{"formula": "gadolinium aluminum oxide (Gd3AlO)", "sg": "No. 127", "case": "(001) face", "xc": "r2SCAN", "remark": "on the Gd2O side of (001), next to Gd", "transition-state energy for splitting H2 in r2SCAN [eV]": -0.05, "energy of H2's fragments side by side in r2SCAN [eV]": -1.05}